Relaxed structures from a DFT study of these cases:
- a parallel bilayer of WSi2N4 in AbBcBbA BcCaCcB stacking; at -4% biaxial strain, sites lettered from the bottom, anions in capitals
- a parallel bilayer of WSi2N4 midway between AbBcBbA BcCaCcB and AbBcBbA CaAbAaC stacking; at -4% biaxial strain, sites lettered from the bottom, anions in capitals
- a parallel bilayer of WSi2N4 in AbBcBbA AbBcBbA stacking; at -4% biaxial strain, sites lettered from the bottom, anions in capitals
- a parallel bilayer of WSi2N4 sliding from AbBcBbA BcCaCcB to AbBcBbA CaAbAaC stacking; at -4% biaxial strain, sites lettered from the bottom, anions in capitals
- a parallel bilayer of WSi2N4 with its upper layer shifted 1/6 of the cell's long diagonal from AbBcBbA AbBcBbA stacking; at -4% biaxial strain, sites lettered from the bottom, anions in capitals
- a parallel bilayer of WSi2N4 with its upper layer shifted 5/12 of the cell's long diagonal from AbBcBbA AbBcBbA stacking; at -4% biaxial strain, sites lettered from the bottom, anions in capitals

They can include metastable forms, forms that only their symmetry keeps from distorting, and reference structures, such as a clean host or a free molecule. Many lattices were held, and may come from another functional.

A free-standing sheet (8 N, 4 Si and 2 W atoms), relaxed in r2SCAN+rVV10:
14
Lattice="2.407 -1.3897 0 2.407 1.3897 0 0 0 32" pbc="T T F"
N 0 0 7.17
Si 1.605 0 7.714
N 1.605 0 9.441
W 3.209 0 10.734
N 1.605 0 12.027
Si 1.605 0 13.753
N 0 0 14.297
N 0 0 17.703
Si 1.605 0 18.247
N 1.605 0 19.973
W 3.209 0 21.266
N 1.605 0 22.559
Si 1.605 0 24.286
N 0 0 24.83

A free-standing sheet (8 N, 4 Si and 2 W atoms), relaxed in r2SCAN+rVV10 with the layers' lateral shift held:
14
Lattice="2.407 -1.3897 0 2.407 1.3897 0 0 0 32" pbc="T T F"
N 0.008 0 7.276
Si 1.612 0 7.82
N 1.608 0 9.546
W 3.211 0 10.839
N 1.605 0 12.132
Si 1.594 0 13.858
N 4.803 0 14.401
N 0.813 0 17.599
Si 2.417 0 18.142
N 2.407 0 19.868
W 4.01 0 21.161
N 2.404 0 22.454
Si 2.399 0 24.181
N 0.795 0 24.724

A free-standing sheet (8 N, 4 Si and 2 W atoms), relaxed in r2SCAN+rVV10:
14
Lattice="2.407 -1.3897 0 2.407 1.3897 0 0 0 32" pbc="T T F"
N 0 0 7.379
Si 1.605 0 7.923
N 1.605 0 9.649
W 3.209 0 10.942
N 1.605 0 12.236
Si 1.605 0 13.962
N 0 0 14.504
N 1.605 0 17.496
Si 3.209 0 18.039
N 3.209 0 19.765
W 0 0 21.058
N 3.209 0 22.351
Si 3.209 0 24.077
N 1.605 0 24.621

A free-standing sheet (8 N, 4 Si and 2 W atoms), relaxed in r2SCAN+rVV10 with the layers' lateral shift held:
14
Lattice="2.407 -1.3897 0 2.407 1.3897 0 0 0 32" pbc="T T F"
N 4.811 0 7.364
Si 1.602 0 7.907
N 1.603 0 9.634
W 3.208 0 10.927
N 1.604 0 12.22
Si 1.609 0 13.946
N 0.004 0 14.488
N 2.002 0 17.511
Si 3.607 0 18.054
N 3.61 0 19.78
W 0.402 0 21.073
N 3.611 0 22.366
Si 3.613 0 24.093
N 2.008 0 24.636

A free-standing sheet (8 N, 4 Si and 2 W atoms), relaxed in r2SCAN+rVV10 with the layers' lateral shift held:
14
Lattice="2.407 -1.3897 0 2.407 1.3897 0 0 0 32" pbc="T T F"
N 0 0 7.345
Si 1.604 0 7.889
N 1.604 0 9.615
W 3.209 0 10.908
N 1.604 0 12.202
Si 1.605 0 13.928
N 0 0 14.47
N 2.407 0 17.53
Si 4.012 0 18.072
N 4.011 0 19.798
W 0.802 0 21.092
N 4.011 0 22.385
Si 4.011 0 24.111
N 2.407 0 24.655

A free-standing sheet (4 N, 2 Si and 1 W atoms), relaxed in r2SCAN+rVV10:
7
Lattice="2.407 -1.3897 0 2.407 1.3897 0 0 0 32" pbc="T T F"
N 0 0 12.437
Si 1.605 0 12.981
N 1.605 0 14.707
W 3.209 0 16
N 1.605 0 17.293
Si 1.605 0 19.019
N 0 0 19.563

A free-standing sheet (4 N, 2 Si and 1 W atoms), relaxed in r2SCAN+rVV10:
7
Lattice="2.3901 -1.3897 0 2.3901 1.3897 0 0 0 21" pbc="T T F"
N 4.775 0 6.929
Si 1.592 0 7.478
N 1.597 0 9.204
W 3.193 0 10.5
N 1.597 0 11.796
Si 1.592 0 13.522
N 4.775 0 14.071

A free-standing sheet (4 N, 2 Si and 1 W atoms), relaxed in r2SCAN+rVV10:
7
Lattice="2.4238 -1.3897 0 2.4238 1.3897 0 0 0 21" pbc="T T F"
N 0.005 0 6.944
Si 1.617 0 7.483
N 1.612 0 9.21
W 3.226 0 10.5
N 1.612 0 11.79
Si 1.617 0 13.517
N 0.005 0 14.056

A free-standing sheet (8 N, 4 Si and 2 W atoms), relaxed in rev-vdW-DF2:
14
Lattice="2.4184 -1.3963 0 2.4184 1.3963 0 0 0 32" pbc="T T F"
N 0 0 7.137
Si 1.612 0 7.69
N 1.612 0 9.426
W 3.225 0 10.721
N 1.612 0 12.016
Si 1.612 0 13.753
N 0 0 14.306
N 0 0 17.694
Si 1.612 0 18.247
N 1.612 0 19.984
W 3.225 0 21.279
N 1.612 0 22.574
Si 1.612 0 24.31
N 0 0 24.863

A free-standing sheet (8 N, 4 Si and 2 W atoms), relaxed in rev-vdW-DF2 with the layers' lateral shift held:
14
Lattice="2.4184 -1.3963 0 2.4184 1.3963 0 0 0 32" pbc="T T F"
N 0.008 0 7.23
Si 1.62 0 7.783
N 1.615 0 9.52
W 3.227 0 10.815
N 1.613 0 12.11
Si 1.602 0 13.846
N 4.826 0 14.4
N 0.816 0 17.6
Si 2.428 0 18.154
N 2.418 0 19.89
W 4.029 0 21.185
N 2.415 0 22.48
Si 2.411 0 24.217
N 0.799 0 24.77

A free-standing sheet (8 N, 4 Si and 2 W atoms), relaxed in rev-vdW-DF2:
14
Lattice="2.4184 -1.3963 0 2.4184 1.3963 0 0 0 32" pbc="T T F"
N 0 0 7.335
Si 1.612 0 7.888
N 1.612 0 9.625
W 3.225 0 10.919
N 1.612 0 12.214
Si 1.612 0 13.951
N 0 0 14.503
N 1.612 0 17.496
Si 3.225 0 18.049
N 3.225 0 19.786
W 0 0 21.081
N 3.225 0 22.375
Si 3.225 0 24.112
N 1.612 0 24.665

A free-standing sheet (8 N, 4 Si and 2 W atoms), relaxed in rev-vdW-DF2 with the layers' lateral shift held:
14
Lattice="2.4184 -1.3963 0 2.4184 1.3963 0 0 0 32" pbc="T T F"
N 4.834 0 7.317
Si 1.61 0 7.87
N 1.611 0 9.606
W 3.224 0 10.901
N 1.612 0 12.196
Si 1.616 0 13.933
N 0.004 0 14.485
N 2.012 0 17.514
Si 3.625 0 18.067
N 3.628 0 19.804
W 0.404 0 21.099
N 3.628 0 22.394
Si 3.63 0 24.13
N 2.018 0 24.683

A free-standing sheet (8 N, 4 Si and 2 W atoms), relaxed in rev-vdW-DF2 with the layers' lateral shift held:
14
Lattice="2.4184 -1.3963 0 2.4184 1.3963 0 0 0 32" pbc="T T F"
N 0 0 7.302
Si 1.612 0 7.855
N 1.612 0 9.592
W 3.224 0 10.887
N 1.612 0 12.182
Si 1.613 0 13.918
N 0.001 0 14.471
N 2.419 0 17.529
Si 4.031 0 18.082
N 4.03 0 19.818
W 0.806 0 21.113
N 4.03 0 22.408
Si 4.03 0 24.145
N 2.418 0 24.698

A free-standing sheet (4 N, 2 Si and 1 W atoms), relaxed in rev-vdW-DF2:
7
Lattice="2.4184 -1.3963 0 2.4184 1.3963 0 0 0 32" pbc="T T F"
N 0 0 12.415
Si 1.612 0 12.969
N 1.612 0 14.705
W 3.225 0 16
N 1.612 0 17.295
Si 1.612 0 19.031
N 0 0 19.585

A free-standing sheet (4 N, 2 Si and 1 W atoms), relaxed in rev-vdW-DF2:
7
Lattice="2.4015 -1.3963 0 2.4015 1.3963 0 0 0 21" pbc="T T F"
N 4.797 0 6.907
Si 1.6 0 7.466
N 1.605 0 9.202
W 3.208 0 10.5
N 1.605 0 11.798
Si 1.6 0 13.534
N 4.797 0 14.093

A free-standing sheet (4 N, 2 Si and 1 W atoms), relaxed in rev-vdW-DF2:
7
Lattice="2.4353 -1.3963 0 2.4353 1.3963 0 0 0 21" pbc="T T F"
N 0.005 0 6.923
Si 1.625 0 7.471
N 1.62 0 9.209
W 3.241 0 10.5
N 1.62 0 11.791
Si 1.625 0 13.529
N 0.005 0 14.077

A free-standing sheet (8 N, 4 Si and 2 W atoms), relaxed in optB86b-vdW:
14
Lattice="2.418 -1.396 0 2.418 1.396 0 0 0 32" pbc="T T F"
N 0 0 7.134
Si 1.612 0 7.69
N 1.612 0 9.428
W 3.224 0 10.723
N 1.612 0 12.018
Si 1.612 0 13.755
N 0 0 14.312
N 0 0 17.688
Si 1.612 0 18.245
N 1.612 0 19.982
W 3.224 0 21.277
N 1.612 0 22.572
Si 1.612 0 24.31
N 0 0 24.866

A free-standing sheet (8 N, 4 Si and 2 W atoms), relaxed in optB86b-vdW with the layers' lateral shift held:
14
Lattice="2.418 -1.396 0 2.418 1.396 0 0 0 32" pbc="T T F"
N 0.008 0 7.226
Si 1.62 0 7.782
N 1.615 0 9.519
W 3.226 0 10.814
N 1.613 0 12.11
Si 1.602 0 13.847
N 4.825 0 14.403
N 0.816 0 17.597
Si 2.427 0 18.153
N 2.418 0 19.89
W 4.028 0 21.186
N 2.415 0 22.481
Si 2.411 0 24.218
N 0.799 0 24.774

A free-standing sheet (8 N, 4 Si and 2 W atoms), relaxed in optB86b-vdW:
14
Lattice="2.418 -1.396 0 2.418 1.396 0 0 0 32" pbc="T T F"
N 0 0 7.329
Si 1.612 0 7.886
N 1.612 0 9.623
W 3.224 0 10.918
N 1.612 0 12.213
Si 1.612 0 13.95
N 0 0 14.506
N 1.612 0 17.494
Si 3.224 0 18.05
N 3.224 0 19.787
W 0 0 21.082
N 3.224 0 22.377
Si 3.224 0 24.115
N 1.612 0 24.671

A free-standing sheet (8 N, 4 Si and 2 W atoms), relaxed in optB86b-vdW with the layers' lateral shift held:
14
Lattice="2.418 -1.396 0 2.418 1.396 0 0 0 32" pbc="T T F"
N 4.833 0 7.312
Si 1.609 0 7.868
N 1.611 0 9.605
W 3.223 0 10.9
N 1.612 0 12.195
Si 1.616 0 13.932
N 0.004 0 14.488
N 2.012 0 17.512
Si 3.624 0 18.068
N 3.627 0 19.805
W 0.404 0 21.1
N 3.628 0 22.395
Si 3.629 0 24.132
N 2.018 0 24.689

A free-standing sheet (8 N, 4 Si and 2 W atoms), relaxed in optB86b-vdW with the layers' lateral shift held:
14
Lattice="2.418 -1.396 0 2.418 1.396 0 0 0 32" pbc="T T F"
N 0 0 7.297
Si 1.612 0 7.853
N 1.612 0 9.59
W 3.224 0 10.885
N 1.612 0 12.181
Si 1.613 0 13.918
N 0 0 14.474
N 2.418 0 17.526
Si 4.031 0 18.082
N 4.03 0 19.819
W 0.806 0 21.115
N 4.03 0 22.41
Si 4.03 0 24.147
N 2.418 0 24.703

A free-standing sheet (4 N, 2 Si and 1 W atoms), relaxed in optB86b-vdW:
7
Lattice="2.418 -1.396 0 2.418 1.396 0 0 0 32" pbc="T T F"
N 0 0 12.412
Si 1.612 0 12.968
N 1.612 0 14.705
W 3.224 0 16
N 1.612 0 17.295
Si 1.612 0 19.032
N 0 0 19.588

A free-standing sheet (4 N, 2 Si and 1 W atoms), relaxed in optB86b-vdW:
7
Lattice="2.4011 -1.396 0 2.4011 1.396 0 0 0 21" pbc="T T F"
N 4.797 0 6.904
Si 1.599 0 7.465
N 1.605 0 9.201
W 3.207 0 10.5
N 1.605 0 11.799
Si 1.599 0 13.535
N 4.797 0 14.096

A free-standing sheet (4 N, 2 Si and 1 W atoms), relaxed in optB86b-vdW:
7
Lattice="2.4349 -1.396 0 2.4349 1.396 0 0 0 21" pbc="T T F"
N 0.005 0 6.92
Si 1.624 0 7.47
N 1.62 0 9.208
W 3.241 0 10.5
N 1.62 0 11.792
Si 1.624 0 13.53
N 0.005 0 14.08

A free-standing sheet (8 N, 4 Si and 2 W atoms), relaxed in LDA:
14
Lattice="2.3985 -1.3848 0 2.3985 1.3848 0 0 0 32" pbc="T T F"
N 0 0 7.129
Si 1.599 0 7.677
N 1.599 0 9.402
W 3.198 0 10.684
N 1.599 0 11.966
Si 1.599 0 13.691
N 0 0 14.239
N 0 0 17.761
Si 1.599 0 18.309
N 1.599 0 20.034
W 3.198 0 21.316
N 1.599 0 22.598
Si 1.599 0 24.323
N 0 0 24.871

A free-standing sheet (8 N, 4 Si and 2 W atoms), relaxed in LDA with the layers' lateral shift held:
14
Lattice="2.3985 -1.3848 0 2.3985 1.3848 0 0 0 32" pbc="T T F"
N 0.005 0 7.247
Si 1.604 0 7.795
N 1.601 0 9.52
W 3.199 0 10.802
N 1.599 0 12.084
Si 1.593 0 13.809
N 4.79 0 14.357
N 0.806 0 17.643
Si 2.405 0 18.191
N 2.398 0 19.916
W 3.996 0 21.198
N 2.397 0 22.48
Si 2.394 0 24.205
N 0.795 0 24.753

A free-standing sheet (8 N, 4 Si and 2 W atoms), relaxed in LDA:
14
Lattice="2.3985 -1.3848 0 2.3985 1.3848 0 0 0 32" pbc="T T F"
N 0 0 7.382
Si 1.599 0 7.931
N 1.599 0 9.655
W 3.198 0 10.937
N 1.599 0 12.219
Si 1.599 0 13.944
N 0 0 14.491
N 1.599 0 17.508
Si 3.198 0 18.056
N 3.198 0 19.781
W 0 0 21.063
N 3.198 0 22.345
Si 3.198 0 24.07
N 1.599 0 24.618

A free-standing sheet (8 N, 4 Si and 2 W atoms), relaxed in LDA with the layers' lateral shift held:
14
Lattice="2.3985 -1.3848 0 2.3985 1.3848 0 0 0 32" pbc="T T F"
N 4.795 0 7.36
Si 1.597 0 7.908
N 1.598 0 9.633
W 3.197 0 10.915
N 1.599 0 12.197
Si 1.602 0 13.921
N 0.003 0 14.469
N 1.996 0 17.531
Si 3.595 0 18.079
N 3.598 0 19.803
W 0.4 0 21.085
N 3.598 0 22.368
Si 3.6 0 24.092
N 2.001 0 24.641

A free-standing sheet (8 N, 4 Si and 2 W atoms), relaxed in LDA with the layers' lateral shift held:
14
Lattice="2.3985 -1.3848 0 2.3985 1.3848 0 0 0 32" pbc="T T F"
N 0 0 7.341
Si 1.599 0 7.889
N 1.599 0 9.614
W 3.198 0 10.896
N 1.599 0 12.178
Si 1.6 0 13.903
N 0 0 14.451
N 2.399 0 17.549
Si 3.998 0 18.097
N 3.997 0 19.822
W 0.799 0 21.104
N 3.997 0 22.386
Si 3.997 0 24.111
N 2.398 0 24.659

A free-standing sheet (4 N, 2 Si and 1 W atoms), relaxed in LDA:
7
Lattice="2.3985 -1.3848 0 2.3985 1.3848 0 0 0 32" pbc="T T F"
N 0 0 12.445
Si 1.599 0 12.993
N 1.599 0 14.718
W 3.198 0 16
N 1.599 0 17.282
Si 1.599 0 19.007
N 0 0 19.555

A free-standing sheet (4 N, 2 Si and 1 W atoms), relaxed in LDA:
7
Lattice="2.3817 -1.3848 0 2.3817 1.3848 0 0 0 21" pbc="T T F"
N 4.758 0 6.936
Si 1.587 0 7.49
N 1.592 0 9.214
W 3.182 0 10.5
N 1.592 0 11.786
Si 1.587 0 13.51
N 4.758 0 14.064

A free-standing sheet (4 N, 2 Si and 1 W atoms), relaxed in LDA:
7
Lattice="2.4153 -1.3848 0 2.4153 1.3848 0 0 0 21" pbc="T T F"
N 0.005 0 6.953
Si 1.611 0 7.496
N 1.606 0 9.222
W 3.215 0 10.5
N 1.606 0 11.778
Si 1.611 0 13.504
N 0.005 0 14.047

A free-standing sheet (8 N, 4 Si and 2 W atoms), relaxed in r2SCAN+rVV10 with the layers' lateral shift held:
14
Lattice="2.407 -1.3897 0 2.407 1.3897 0 0 0 32" pbc="T T F"
N 2.407 1.382 7.326
Si 1.604 -0.008 7.87
N 1.604 -0.003 9.597
W 3.209 -0.002 10.89
N 1.604 -0.001 12.183
Si 1.605 0.01 13.909
N 2.407 -1.378 14.452
N 2.407 0.336 17.548
Si 4.012 0.337 18.091
N 4.011 0.348 19.817
W 0.802 0.349 21.11
N 4.011 0.351 22.403
Si 4.011 0.355 24.13
N 2.407 0.355 24.674
